PdAuAg intermetallic, (100) surface slab, about 9 Å thick, orientation given in the ordered crystal's axes, with magnesium in place of the outermost silver / GGA-PBEsol / WF: 4.6 eV
sodium magnesium copper fluoride (NaMgCuF$_6$) (space group P312) / mBEEF / magnetization M: 0.2 μ_B/atom
L21 TaCo$_2$Al, Nb atom occupying a Co lattice site (Nb$_{Co}$), 1-in-16 replacement / r²SCAN / a: 5.963 Å / average distance from the dopant site to its 8 nearest neighbors: 2.649 Å / volume change per atom: 2.118 %
manganese nickel silicide (Mn$_2$Ni$_5$Si) (space group Pbam) / r²SCAN / a: 4.966 Å / lattice constant b: 9.824 Å / c-axis lattice parameter: 3.705 Å
iron cobalt germanide (Fe$_5$CoGe$_6$) (space group P2/m), Sn atom occupying a Ge lattice site (Sn$_{Ge}$) (next to 2 Co and 4 Fe), 1-in-12 replacement / MACE-MPA-0 (machine-learned potential) / substitutional energy: 0.7 eV
Hf4Fe (space group I4/m), (100) surface, 7.7 Å film / MGGAC / D(E) averaged from about 0.2 eV below to about 0.2 eV above E$_F$: 0.857 states/eV per atom / spin polarization around the Fermi energy: 17.73 % / highest spin moment of any atom: 1.357 μ_B
tin tantalum vanadium sulfide (SnTaVS$_6$) (space group Cm) / OFR2 (remark: doubtful: it includes the strain energy of another functional's geometry) / heat of formation: -0.9 eV per atom
L12 TaCo3 (space group Pm-3m), Re substituting for Co, 1 in 24 / MS-B86bl (remark: doubtful: a missing or small moment may come from starting with too little spin, or none) / D(E) averaged from about 0.4 eV below to about 0.4 eV above E$_F$: 0.765 states/eV per atom
D022 TaAl$_3$ / r²SCAN / D(E) averaged from about 0.4 eV below to about 0.4 eV above E$_F$: 0.164 states/eV per atom
magnesium carbide (MgC$_2$) (space group P4$_2$/mnm), (110) slab, 5.5 Å thick layer / LDA / E$_{vac}$ − E$_{CBM}$: 3.5 eV
beryllium zinc sulfide (BeZnS$_2$) (space group Pmn2$_1$) / HSE12s / calculated minimum direct band gap: 3.923 eV
AuSnBi$_2$ intermetallic (space group Pmmn), (100) slab, 7.8 Å thick layer / HSE / calculated energy band gap: 0.0 eV
Ca$_4$PBr$_5$ (space group C2/m) / GGA-PBEsol (remark: without LO-TO splitting) / highest-frequency Γ mode without LO–TO splitting: 280 cm-1
Ga$_8$PAs$_4$Sb$_3$ (space group R3m), neutral Ga vacancy defect (Vac$_{Ga}$) (site 7 of 8), 48-atom supercell, referenced to the pure elements / PET-OMat-S (machine-learned potential) / defect formation energy: 3.1 eV
Sc$_2$Pt$_2$Ga intermetallic (space group Immm) / r2SCAN+D3(BJ)-ATM+SOC / D(E) averaged from about 0.4 eV below to about 0.4 eV above E$_F$: 0.602 states/eV per atom
MgZn$_3$SeTe$_3$ (space group Cm), neutral Te vacancy defect (Vac$_{Te}$) (next to 4 Zn), 32 atoms per supercell / AM05 / calculated largest eigenvalue gap in the neighborhood of the Fermi level: 1.043 eV / calculated electronic gap between occupied and empty levels: 1.043 eV
vanadium nickel germanide (VNiGe) (space group Pnma), (001) slab, 7.0 Å thick layer / r²SCAN / WF: 4.5 eV
CoCu$_2$Al intermetallic (space group C2/m) / PET-OMat-S (machine-learned potential) / mean atomic volume: 12 A^3/atom
hafnium vanadium oxide (HfV$_2$O$_6$) (space group C2/m), (110) slab, 9.7 Å thick layer / AM05 / magnetization M: 0.2 μ_B/atom
SrZn$_{11}$ intermetallic (space group I4$_1$/amd), Cd atom occupying a Zn lattice site (Cd$_{Zn}$) (site 1 of 3), 1-in-22 replacement / PET-OMat-S (machine-learned potential) / substitutional energy: 0.0 eV
Y4GeBiSe2 (space group P2/m), Pb substituting for Bi, 1 in 4 / LDA (remark: doubtful: it includes the strain energy of another functional's geometry) / substitutional energy: 0.8 eV
Nb$_3$V$_2$CN$_4$ (space group P3m1), neutral Nb vacancy defect (Va$_{Nb}$) (site 3 of 3), 40 atoms per supercell / HSE / D(E) averaged from about 0.4 eV below to about 0.4 eV above E$_F$: 0.212 states/eV per atom
Ga$_5$AlN$_4$P$_2$ (space group P3), neutral P vacancy defect (Vac$_{P}$) (next to 1 Al and 3 Ga), 36-atom supercell, referenced to the pure elements / r²SCAN / defect formation energy: 2.8 eV
Mo$_2$V$_2$S$_3$Te$_5$ (space group P3m1), neutral vanadium antisite on the Te site (site 5 of 5), 36 atoms per supercell / r2SCAN+rVV10 (remark: doubtful) / D(E) averaged from about 0.4 eV below to about 0.4 eV above E$_F$: 0.296 states/eV per atom / spin polarization around the Fermi energy: -12.50 % / total magnetic moment per cell: 4.23 μ_B / highest spin moment of any atom: 2.319 μ_B
Fe$_4$IrAl$_5$ intermetallic, (110) surface slab, ~8 Å thick / GGA-PBEsol / WF: 4.7 eV
Au$_3$Al$_3$SeS$_5$ (space group Cm) / HSE / density ρ: 6.300 g/cc / mean nearest-neighbour distance: 2.333 Å / a: 6.207 Å / lattice constant b: 10.75 Å / c-axis lattice parameter: 7.489 Å / lattice angle β of the conventional cell: 106.1 °
YRh$_2$Zn$_4$ intermetallic (space group P4$_2$/mnm) / PET-OMat-S (machine-learned potential) / mean atomic volume: 17 A^3/atom
NbSi$_4$C$_5$ (space group I-4m2) / r2SCAN+D3(BJ)-ATM / D(E) averaged from about 0.4 eV below to about 0.4 eV above E$_F$: 0.289 states/eV per atom
ordered K$_{0.5}$Na$_{0.5}$C (space group Pnma), (010) slab, 13.6 Å thick layer / r²SCAN / IP: 4.9 eV
BaAu$_2$GaAl intermetallic (space group Cmme) / MS1 / D(E) averaged from about 0.4 eV below to about 0.4 eV above E$_F$: 0.521 states/eV per atom
LaCuPdSb2 (space group Cmme), Si substituting for Sb (4-fold site), 1 in 12 / r²SCAN / a: 6.517 Å / lattice constant b: 6.526 Å / c-axis lattice parameter: 10.34 Å / average distance from the dopant site to its 4 nearest neighbors: 2.416 Å / volume change per atom: -1.874 %
CaLaYAg intermetallic (space group P4mm), (110) slab, 12.8 Å thick layer / HSE / D(E) averaged from about 0.2 eV below to about 0.2 eV above E$_F$: 0.782 states/eV per atom